Computed values

## low-density amorphous InGaZnO<sub>4</sub> (4.75 g/cm³), Ga atom (neighbours O at 1.82, 1.83 and 1.85 Å; H at 1.62 Å; nearest metal Zn at 3.16 Å; 1.62 Å from the defect) at an O vacancy holding one H (charge -1; as H on metal; the missing O was bonded to 2 In and 1 Ga; nearest metals Ga at 1.7 Å, In at 1.9 Å, Ga at 3.3 Å, Zn at 3.6 Å and In at 3.7 Å)
r²SCAN results
remark: such values missed their lab check; a learned potential made the glass; it may ionize in a larger cell; metals trap two of the electrons, and in HSE06 such forms are almost never as stable as charge +1
C_Q (e²qQ/h) of ⁷¹Ga: 7.6 MHz
EFG asymmetry parameter η: 0.19